Formula; Symmetry; Functional; Result
BeZn2; P4/mmm; OFR2; "density 5.78 g/cm³; states at Fermi level 0.20 per eV per atom"
SrCr3O4; #223; r2SCAN; "density 5.15 g/cm³; cohesive energy 5.01 eV/atom"
LaRh; #63; r2SCAN; "density 8.50 g/cm³; cohesive energy 5.45 eV/atom; states at Fermi level 0.342 per eV per atom"
π-samarium borate; #15; r2SCAN; "density 6.01 g/cm³; energy above competing phases -80 meV/atom"
NaLi3TiTeSe3; #62; r2SCAN+rVV10; "density 3.39 g/cm³; energy above competing phases 36 meV/atom; cohesive energy 3.65 eV/atom"
Pt7RhO15F; #6; B3LYP; density 10.81 g/cm³
KTi6O12; #12; r2SCAN; "density 3.69 g/cm³; energy above competing phases 6 meV/atom; cohesive energy 6.55 eV/atom; states at Fermi level 0.37 per eV per atom"
Tl2SrTi2O6; #139; PBEsol; "density 6.79 g/cm³; energy above competing phases 90 meV/atom"